Simulation summary

[r²SCAN + SOC] LiTlMoO4 (lithium thallium molybdenum oxide) [Cm]: VB spin splitting = 18 meV, magnitude of the conduction-band spin splitting = 51 meV, conduction-band spin-splitting constant α = 0.38 eV Å
[r2SCAN meta-GGA] B1 C1 W3 [Cmcm]: principal EFG component Vzz at the B site = 0.57 ×10²¹ V/m², asymmetry parameter η of the B EFG tensor = 0.76, size of the B NMR quadrupolar coupling CQ = 0.562 MHz, max. NQR freq. (B) = 0.307 MHz, principal EFG component Vzz at the C site = -0.96 ×10²¹ V/m², asymmetry parameter η of the C EFG tensor = 0.40
[r²SCAN+rVV10 shifted to the HSE06 gap] BaCuCmSe3 [Cmcm]: calculated excess of the optical onset over the energy gap = 0.62 eV, direct absorption onset at α = 10 μm⁻¹ = 3.08 eV, linear absorption coefficient (direct transitions, 589 nm) = 0.024 per μm, ideal solar conversion efficiency of a 0.5 micron thick PV cell without phonon-assisted absorption = 9.8 %
[r2SCAN meta-GGA] intermetallic Sr2Pt4In3Bi [P-4m2]: minimum Pt–In interatomic distance = 2.64 Å, minimum Pt–Bi interatomic distance = 2.76 Å, minimum Sr–Pt interatomic distance = 3.42 Å